| crystal | space group | case | theory | remark | result |
|---|---|---|---|---|---|
| monoclinic hafnium(IV) oxide | P2$_{1}$/c | $\mathrm{La_{Hf}}$–$\mathrm{Zr_{Hf}}$ complex, net spin 1 μB at charge 0 and 0 μB at charge -1 | DFT-r2SCAN | such values missed their lab check | effective phonon energy (charge 0, along the 0/-1 configuration coordinate) 21 meV; relaxation energy (charge -1, from the geometry of charge 0) 1.19 eV; Huang Rhys factor (charge -1, from the geometry of charge 0) 37; effective phonon energy (charge -1, along the 0/-1 configuration coordinate) 27 meV; emission width at 0 K (electron capture at charge 0) 0.56 eV |
| indium gallium zinc oxide | P2/m | $\mathrm{Ga_{Zn}}$–$\mathrm{V_{In}}$ complex, with its cations ordered, on the In site with 6 O neighbours at a mean 2.19 Å, net spin 1 μB at charge -1 and 0 μB at charge -2 | DFT-HSE06 | such values missed their lab check | effective phonon energy (charge -1, along the -1/-2 configuration coordinate) 27 meV; relaxation energy (charge -2, from the geometry of charge -1) 1.22 eV; Huang Rhys factor (charge -2, from the geometry of charge -1) 33; effective phonon energy (charge -2, along the -1/-2 configuration coordinate) 33 meV |
| wurtzite GaN | P63mc | Sc on Ga's site next to interstitial F, net spin 1 μB at charge 0 and 0 μB at charge -1 | DFT-HSE06 | one charge is never the lowest (negative U); such values missed their lab check | effective phonon energy (charge 0, along the 0/-1 configuration coordinate) 21 meV; relaxation energy (charge -1, from the geometry of charge 0) 2.03 eV; Huang Rhys factor (charge -1, from the geometry of charge 0) 48; effective phonon energy (charge -1, along the 0/-1 configuration coordinate) 41 meV; emission width at 0 K (electron capture at charge 0) 0.42 eV |
| m-zirconium(IV) oxide | - | $\mathrm{Ni_{Zr}}$, net spin 2 μB at charge +2 and 1 μB at charge +1, in a metastable form at charge +2 | DFT-HSE06 | the same atoms are lower as another defect; such values missed their lab check | effective phonon energy (charge +2, along the +2/+1 configuration coordinate) 32 meV; relaxation energy (charge +1, from the geometry of charge +2) 1.25 eV; Huang Rhys factor (charge +1, from the geometry of charge +2) 30; effective phonon energy (charge +1, along the +2/+1 configuration coordinate) 37 meV; emission width at 0 K (electron capture at charge +2) 0.57 eV |
| β-gallium sesquioxide | - | $\mathrm{Zr_{Ga}}$–$\mathrm{V_{Ga}}$ complex, on the Ga site with 4 O neighbours at a mean 1.84 Å and the Ga site with 4 O neighbours at a mean 1.84 Å, net spin 2 μB at charge +2 and 1 μB at charge +1 | DFT-r2SCAN | the same atoms are lower as another defect; one charge is never the lowest (negative U); the spin is unsure; the pair isn't bound at some charges; one vibration describes it poorly; such values missed their lab check | effective phonon energy (charge +2, along the +2/+1 configuration coordinate) 17 meV; Huang Rhys factor (charge +1, from the geometry of charge +2) 71; effective phonon energy (charge +1, along the +2/+1 configuration coordinate) 28 meV |
| gallium monoarsenide | - | $\mathrm{Na_{Ga}}$, net spin 1 μB at charge -1 and 0 μB at charge -2 | HISS | such values missed their lab check | effective phonon energy (charge -1, along the -1/-2 configuration coordinate) 12 meV; relaxation energy (charge -2, from the geometry of charge -1) 0.29 eV; Huang Rhys factor (charge -2, from the geometry of charge -1) 25; effective phonon energy (charge -2, along the -1/-2 configuration coordinate) 11 meV; emission width at 0 K (electron capture at charge -1) 0.12 eV |
| hafnium zirconate | Pc | $\mathrm{La_{Zr}}$, net spin 1 μB at charge 0 and 0 μB at charge -1 | DD-r2SCAN | the same atoms are lower as another defect; such values missed their lab check | effective phonon energy (charge 0, along the 0/-1 configuration coordinate) 33 meV; relaxation energy (charge -1, from the geometry of charge 0) 1.61 eV; Huang Rhys factor (charge -1, from the geometry of charge 0) 41; effective phonon energy (charge -1, along the 0/-1 configuration coordinate) 35 meV; emission width at 0 K (electron capture at charge 0) 0.66 eV |
| α-quartz silicon(IV) oxide | P3$_{2}$21 | $\mathrm{Al_{Si}}$–$\mathrm{C_{Si}}$ complex, net spin 2 μB at charge +1 and 1 μB at charge 0 | DFT-r2SCAN | such values missed their lab check | effective phonon energy (charge +1, along the +1/0 configuration coordinate) 30 meV; relaxation energy (charge 0, from the geometry of charge +1) 0.64 eV; Huang Rhys factor (charge 0, from the geometry of charge +1) 11; effective phonon energy (charge 0, along the +1/0 configuration coordinate) 38 meV; emission width at 0 K (electron capture at charge +1) 0.55 eV |
| diamond-cubic Ge | Fd-3m | Bi on Ge's site next to P on Ge's site, net spin 1 μB at charge +1 and 0 μB at charge 0 | DFT-HSE06 | one charge is never the lowest (negative U); it has rearranged away from the named sites; one vibration describes it poorly; such values missed their lab check | effective phonon energy (charge +1, along the +1/0 configuration coordinate) 15 meV; effective phonon energy (charge 0, along the +1/0 configuration coordinate) 15 meV |
| tetragonal strontium titanium trioxide | I4/mcm | $\mathrm{Cd_{Ti}}$, net spin 1 μB at charge +1 and 0 μB at charge 0, in a metastable form at charge 0 | DFT-HSE06 | depends on the cell's size; may include a distortion of the host itself; such values missed their lab check | effective phonon energy (charge +1, along the +1/0 configuration coordinate) 30 meV; relaxation energy (charge 0, from the geometry of charge +1) 1.53 eV; Huang Rhys factor (charge 0, from the geometry of charge +1) 44; effective phonon energy (charge 0, along the +1/0 configuration coordinate) 30 meV; emission width at 0 K (electron capture at charge +1) 0.62 eV |
| cubic yttrium sesquioxide | Ia$\bar{3}$ | vanadium incorporated on the Y sublattice, on the Y site with 6 O neighbours at a mean 2.28 Å, net spin 1 μB at charge +3 and 0 μB at charge +2 | DFT-HSE06 | such values missed their lab check | effective phonon energy (charge +3, along the +3/+2 configuration coordinate) 30 meV; relaxation energy (charge +2, from the geometry of charge +3) 1.35 eV; Huang Rhys factor (charge +2, from the geometry of charge +3) 38; effective phonon energy (charge +2, along the +3/+2 configuration coordinate) 31 meV; emission width at 0 K (electron capture at charge +3) 0.55 eV |
| rhombohedral LaAlO3 | R-3c | Mg on Al's site, net spin 3 μB at charge +2 and 2 μB at charge +1 | DFT-HSE06 | such values missed their lab check | effective phonon energy (charge +2, along the +2/+1 configuration coordinate) 26 meV; relaxation energy (charge +1, from the geometry of charge +2) 1.27 eV; Huang Rhys factor (charge +1, from the geometry of charge +2) 33; effective phonon energy (charge +1, along the +2/+1 configuration coordinate) 33 meV |